bare Cu(111), reaction [C4H9S]* + HfCp(NMe2)3 → NMe2* + [C4H9S]Hf(C5H5)(NMe2)2 (HfCp(NMe2)3 = (cyclopentadienyl)tris(dimethylamido)hafnium) at a full inhibitor layer of butanethiol (bound by BuSH → C4H9S* + ½ H2; 6.1 per nm²), 1.48 nm² cell
functional: optB88-vdW//r2SCAN+rVV10
remark: not checked against measurements; a structure isn't fully relaxed; a surface atom is drawn up, over an unknown barrier; an inhibitor lifts off the surface, over an unknown barrier; from a constrained structure, not a true saddle
transition-state level, with the zero of energy at the separated reactants: 2.35 eV
activation barrier relative to the adsorbed state: 3.07 eV

non-crystalline GeO<sub>2</sub>, reaction Ge-O + H2 → Ge-H + H-O of one molecule with one Ge-O bond, single site chosen for a low-energy TS and product: bond length 1.77 Å, Ge under attack bound to 4 O, departing O bound to 2 Ge with a bond angle of 114°
functional: r2SCAN+rVV10
remark: barely checked against measurements; a learned potential made the glass; probably about 0.2 eV too low, to judge by coupled cluster on molecules; reducing the cations instead may be far more favourable
reaction barrier measured from the free molecule and the empty glass: 1.33 eV
activation energy E<sub>a</sub> from the lowest-energy pre-reaction state at the bond: 1.15 eV

hydroxylated monoclinic ZrO<sub>2</sub>(-111) with 4.5 bridging OH nm⁻², reaction HfI4 → HfI3* + I*, cell footprint 1.33 nm²
functional: r2SCAN+rVV10
remark: this method missed its lab check on barriers
transition-state level, with the zero of energy at the separated reactants: -2.83 eV

Cu<sub>2</sub>O(100) with a bridging OH density of 5.6 nm⁻², as a model of the native oxide on Cu, reaction O-H* + Ru(PhEt)(Et-chd) → O-Ru(Et-chd)(PhEt·H)* (Ru(PhEt)(Et-chd) = (1-ethyl-1,4-cyclohexadiene)(ethylbenzene)ruthenium), cell footprint 1.43 nm²
functional: HSE06-D3(BJ)//r2SCAN+rVV10
remark: r2SCAN+rVV10 missed its lab check on barriers; a lower path may exist
transition-state level, with the zero of energy at the separated reactants: 0.65 eV

amorphous Y2Si2O7, reaction Si-O + H2O → Si-OH + H-O of one molecule with one Si-O bond, mean over 2 typical bonds
functional: rev-vdW-DF2 on r2SCAN+rVV10 geometries
remark: barely checked against measurements; a learned potential made the glass; probably about 0.2 eV too low, to judge by coupled cluster on molecules; the search is unsure in glasses with a metal; many such bonds gave no path; the molecule may have easier ways to react; at some sites a higher saddle may lie on the way
reaction barrier measured from the free molecule and the empty glass: 1.43 eV

organosilicate glass (SiCOH) with two methyl groups to three Si (modelled as Si27C18O45H54), reaction Si-CH3 + HBr → Si-Br + CH4 of one molecule with one Si-CH3 bond, at one 1.85 Å bond picked for a low product, with the attacked Si bonded to 3 O and 1 C, and the leaving C to 3 H and 1 Si at angles of 111°, 111° and 111° to the bond
functional: PBE0-D3(BJ) on r2SCAN+rVV10 geometries
remark: barely checked against measurements; the glass is a bond-switching model; probably about 0.2 eV too low, to judge by coupled cluster on molecules
reaction barrier measured from the free molecule and the empty glass: 1.59 eV
activation energy E<sub>a</sub> from the lowest-energy pre-reaction state at the bond: 1.69 eV

bare C54-TiSi2(001), reaction Hf(NMe2)4 → C8H23HfN4* + H* (by C-H scission; Hf(NMe2)4 = tetrakis(dimethylamido)hafnium) at a full inhibitor layer of butanethiol (bound by BuSH → C4H9S* + H*; 5.1 per nm²), less one molecule per cell,, 1.57 nm² cell
functional: r2SCAN+rVV10
remark: not checked against measurements; an unconfirmed saddle; the slab has a lower form
transition-state level, with the zero of energy at the separated reactants: 1.48 eV
activation barrier relative to the adsorbed state: 2.17 eV
E<sub>TS</sub>(inhibited) − E<sub>TS</sub>(uninhibited), each at its best site: 3.94 eV

bare TiN(100), reaction [C4H7O]* + Ru(chd)(CO)3 → [C4H7O]Ru(chd)(CO)2* + CO (Ru(chd)(CO)3 = tricarbonyl(1,3-cyclohexadiene)ruthenium) at a full inhibitor layer of butanal (bound by butanal → C4H7O* + ½ H2; 5.6 per nm²), 1.78 nm² cell
functional: rev-vdW-DF2//r2SCAN+rVV10
remark: not checked against measurements; from a constrained structure, not a true saddle
transition-state level, with the zero of energy at the separated reactants: 4.53 eV

bare Ru(0001), reaction Hf(NMe2)4 → Hf(NMe2)3* + NMe2* (Hf(NMe2)4 = tetrakis(dimethylamido)hafnium) at a full inhibitor layer of hexanethiol (bound by HexSH → C6H13S* + ½ H2; 5.7 per nm²), 1.57 nm² cell
functional: optB88-vdW//r2SCAN+rVV10
remark: not checked against measurements; from a constrained structure, not a true saddle; the inhibitors move aside, over an unknown barrier
transition-state level, with the zero of energy at the separated reactants: 8.33 eV
activation barrier relative to the adsorbed state: 9.00 eV
E<sub>TS</sub>(inhibited) − E<sub>TS</sub>(uninhibited), each at its best site: 10.89 eV

amorphous TiO2 with 4.1 OH per nm², reaction O-H* + MoCl5 → O-MoCl4* + HCl at a full inhibitor layer of bis(dimethylamino)dimethylsilane (bound by SiMe2(NMe2)2 + H* → SiC4H12N* + C2H7N; 2.0 per nm²), 1.46 nm² cell
functional: optB88-vdW//r2SCAN+rVV10
remark: not checked against measurements; one patch of a glass that a learned potential made
transition-state level, with the zero of energy at the separated reactants: -0.33 eV
E<sub>TS</sub>(inhibited) − E<sub>TS</sub>(uninhibited), each at its best site: 0.57 eV
reaction energy from the separated reactants to the adsorbed products: -0.96 eV
net reaction energy with reactants and products at infinite separation: -0.59 eV

non-crystalline MgSiO<sub>3</sub>, reaction Mg-O + H2O → Mg-OH + H-O of one molecule with one Mg-O bond, lowest obtained in a survey of bonds of the same type
functional: PBE0-D3(BJ) on r2SCAN+rVV10 geometries
remark: barely checked against measurements; a learned potential made the glass; probably about 0.2 eV too low, to judge by coupled cluster on molecules; the search is unsure in glasses with a metal; the molecule may have easier ways to react; the attacked bond doesn't fully break
reaction barrier measured from the free molecule and the empty glass: -0.75 eV

amorphous Al2O3 with 7.2 OH per nm², reaction O-H* + Ru(EtCp)2 → O-Ru(EtCp)* + EtCpH (Ru(EtCp)2 = bis(ethylcyclopentadienyl)ruthenium) at a full inhibitor layer of acetylacetone (enol) (bound by Hacac + OH* → C5H7O2* + H2O; 3.6 per nm²), less one molecule per cell,, 1.11 nm² cell
functional: HSE06-D3(BJ)//r2SCAN+rVV10
remark: not checked against measurements; an unconfirmed saddle; one patch of a glass that a learned potential made; the slab has a lower form
transition-state level, with the zero of energy at the separated reactants: 2.40 eV
activation barrier relative to the adsorbed state: 3.17 eV
E<sub>TS</sub>(inhibited) − E<sub>TS</sub>(uninhibited), each at its best site: 1.45 eV

non-crystalline Al<sub>2</sub>SiO<sub>5</sub>, reaction Al-O + HF → Al-F + H-O of one molecule with one Al-O bond, for a single typical 1.8 Å bond, target Al 4-fold coordinated by O, leaving O attached to 1 Si and 2 Al at 92° and 138° to the bond
functional: r2SCAN+rVV10
remark: barely checked against measurements; a learned potential made the glass; other bonds change too; probably about 0.2 eV too low, to judge by coupled cluster on molecules; the search is unsure in glasses with a metal
reaction barrier measured from the free molecule and the empty glass: 1.09 eV
activation energy E<sub>a</sub> from the lowest-energy pre-reaction state at the bond: 0.47 eV

non-crystalline MgAl<sub>2</sub>O<sub>4</sub>, reaction Mg-O + H2O → Mg-OH + H-O of one molecule with one Mg-O bond, one representative site: d(Mg–O) = 2.05 Å, attacked Mg neighbors 5 O, leaving O neighbors 3 Al + 1 Mg, ∠Mg–O–X = 96°, 111°, 114° from this bond
functional: PBE0-D3(BJ) on r2SCAN+rVV10 geometries
remark: barely checked against measurements; a learned potential made the glass; other bonds change too; probably about 0.2 eV too low, to judge by coupled cluster on molecules; the search is unsure in glasses with a metal; the attacked bond doesn't fully break
reaction barrier measured from the free molecule and the empty glass: 0.70 eV

amorphous SiO2 with 4.1 OH per nm², reaction O-H* + HfI4 → O-HfI3* + HI at a full inhibitor layer of trimethoxy(propyl)silane (bound by Si(nPr)(OMe)3 + H* → SiC5H13O2* + CH4O; 2.8 per nm²), 1.45 nm² cell
functional: ωB97M-V//r2SCAN+rVV10
remark: not checked against measurements; one patch of a glass that a learned potential made; the slab has a lower form
transition-state level, with the zero of energy at the separated reactants: 0.79 eV
activation barrier relative to the adsorbed state: 1.40 eV
E<sub>TS</sub>(inhibited) − E<sub>TS</sub>(uninhibited), each at its best site: 1.62 eV
reaction energy from the separated reactants to the adsorbed products: 0.83 eV
net reaction energy with reactants and products at infinite separation: 0.28 eV

amorphous Si2N2O with 1.7 NH2, 3.4 OH and 3.4 NH per nm², reaction O-H* + Ru(tmm)(CO)3 → O-Ru(CO)3(tmm·H)* (Ru(tmm)(CO)3 = tricarbonyl(trimethylenemethane)ruthenium) at a full inhibitor layer of (dimethylamino)trimethylsilane (bound by SiMe3(NMe2) + H* → SiC3H9* + C2H7N; 2.5 per nm²), less one molecule per cell,, 1.18 nm² cell
functional: ωB97M-V//r2SCAN+rVV10
remark: not checked against measurements; its edge-sharing tetrahedra may be unusually reactive; one patch of a glass that a learned potential made; the slab has a lower form
transition-state level, with the zero of energy at the separated reactants: 1.68 eV
activation barrier relative to the adsorbed state: 2.37 eV
E<sub>TS</sub>(inhibited) − E<sub>TS</sub>(uninhibited), each at its best site: 1.20 eV
reaction energy from the separated reactants to the adsorbed products: 0.33 eV

bare W(110), reaction [I]* + HfCp(NMe2)3 → NMe2* + [I]Hf(C5H5)(NMe2)2 (HfCp(NMe2)3 = (cyclopentadienyl)tris(dimethylamido)hafnium) at a full inhibitor layer of iodoethane (bound by EtI → C2H4* + I* + ½ H2; 2.7 per nm²), 1.48 nm² cell
functional: rev-vdW-DF2//r2SCAN+rVV10
remark: not checked against measurements
transition-state level, with the zero of energy at the separated reactants: 1.22 eV
activation barrier relative to the adsorbed state: 1.87 eV
reaction energy from the separated reactants to the adsorbed products: -0.01 eV
net reaction energy with reactants and products at infinite separation: 0.32 eV

a-HfO<sub>2</sub> slab with 6.7 surface OH per nm², reaction O-[C3H9Si]* + HfCp(NMe2)3 → O-Hf(C5H5)(NMe2)2* + [C3H9Si]NMe2 (HfCp(NMe2)3 = (cyclopentadienyl)tris(dimethylamido)hafnium) at a full inhibitor layer of (dimethylamino)trimethylsilane (bound by SiMe3(NMe2) + H* → SiC3H9* + C2H7N; 2.5 per nm²), cell footprint 1.19 nm²
functional: r2SCAN+rVV10
remark: not checked against measurements; a higher saddle may lie on the way; from a constrained structure, not a true saddle; one patch of a glass that a learned potential made; the true top may be higher
transition-state level, with the zero of energy at the separated reactants: 1.70 eV
activation barrier relative to the adsorbed state: 2.56 eV

a-Si<sub>3</sub>N<sub>4</sub> slab terminated by NH<sub>2</sub> (4.3 nm⁻²) and NH (4.3 nm⁻²), reaction [C5HF6O2]* + RuO4 → [C5HF6O2]O2RuO2* at a full inhibitor layer of hexafluoroacetylacetone (enol) (bound by Hhfac + NH2* → C5HO2F6* + NH3; 1.7 per nm²), less one molecule per cell,, cell footprint 1.16 nm²
functional: optB88-vdW//r2SCAN+rVV10
remark: not checked against measurements; its edge-sharing tetrahedra may be unusually reactive; one patch of a glass that a learned potential made; the slab has a lower form
transition-state level, with the zero of energy at the separated reactants: -0.08 eV
activation barrier relative to the adsorbed state: 0.77 eV
reaction energy from the separated reactants to the adsorbed products: -1.15 eV

low-k organosilicate glass (SiCOH) with a 1:1 CH3:Si ratio (Si<sub>22</sub>C<sub>22</sub>O<sub>33</sub>H<sub>66</sub> supercell), reaction Si-CH3 + H2O → Si-OH + CH4 of one molecule with one Si-CH3 bond, a single 1.84 Å bond, picked for its low TS energy, between the attacked Si (bound to 3 O, 1 C) and the leaving C (bound to 3 H, 1 Si, angles to the bond 111°, 111°, 112°)
functional: rev-vdW-DF2 on r2SCAN+rVV10 geometries
remark: barely checked against measurements; the glass is a bond-switching model; probably about 0.2 eV too low, to judge by coupled cluster on molecules
reaction barrier measured from the free molecule and the empty glass: 1.46 eV
activation energy E<sub>a</sub> from the lowest-energy pre-reaction state at the bond: 1.83 eV

a-SiCN:H (21 at.% H, Si<sub>46</sub>N<sub>32</sub>C<sub>26</sub>H<sub>28</sub>), reaction Si-C + HF → Si-F + H-C of one molecule with one Si-C bond, lowest obtained in a survey of bonds of the same type
functional: r2SCAN+rVV10
remark: barely checked against measurements; the glass is a bond-switching model; this glass's gap and easiest reactions may be those of defects; probably about 0.2 eV too low, to judge by coupled cluster on molecules
reaction barrier measured from the free molecule and the empty glass: 0.16 eV

clean molybdenum (110) surface, reaction MoO2(acac)2 → C10H13MoO6* + H* (by C-H scission; MoO2(acac)2 = bis(acetylacetonato)dioxomolybdenum), cell footprint 1.54 nm²
functional: r2SCAN+rVV10
remark: this method missed its lab check on barriers; other bonds change too
transition-state level, with the zero of energy at the separated reactants: -6.53 eV
highest energy barrier from a minimum lying on the path itself: 0.21 eV

wz-CoO(0001) with 5.7 bridging OH nm⁻², as a model of the native oxide on cobalt, reaction Ru(EtCp)2 → C14H17Ru* + H* (by C-H scission; Ru(EtCp)2 = bis(ethylcyclopentadienyl)ruthenium) at a full inhibitor layer of butanethiol (bound by BuSH + OH* → C4H9S* + H2O; 5.7 per nm²), cell footprint 1.40 nm²
functional: HSE06-D3(BJ)//r2SCAN+rVV10
remark: not checked against measurements; from a constrained structure, not a true saddle
transition-state level, with the zero of energy at the separated reactants: 6.33 eV
activation barrier relative to the adsorbed state: 6.80 eV
E<sub>TS</sub>(inhibited) − E<sub>TS</sub>(uninhibited), each at its best site: 6.18 eV

BPSG oxide with atomic ratios B/Si = 3/14 and P/Si = 2/14 (simulation cell Si<sub>28</sub>B<sub>6</sub>P<sub>4</sub>O<sub>75</sub>), reaction P-O + HF → P-F + H-O of one molecule with one P-O bond, at a representative 1.57 Å P–O bond, attacked P coordinated by 4 O, leaving O by 1 P and 1 Si, P–O–Si angle 134°
functional: PBE0-D3(BJ) on r2SCAN+rVV10 geometries
remark: barely checked against measurements; the glass is a bond-switching model; other bonds change too; probably about 0.2 eV too low, to judge by coupled cluster on molecules; the highest of 2 saddles; the H passes by way of another atom; a higher saddle may lie on the way
reaction barrier measured from the free molecule and the empty glass: 1.02 eV
activation energy E<sub>a</sub> from the lowest-energy pre-reaction state at the bond: 1.54 eV